| crystal | space group | case | functional | remark | Bader charge on Ru for defect charge state q = 0 [e] |
|---|---|---|---|---|---|
| MgZn7Se8 | F-43m | Ru on Mg's site, an ordered alloy | r2SCAN | this charge state isn't settled | 0.63 |
| ordered ZnSe0.25S0.75 | P-43m | point defect Ru_{Zn}, atomically ordered alloy | r2SCAN | this charge state isn't settled | 0.61 |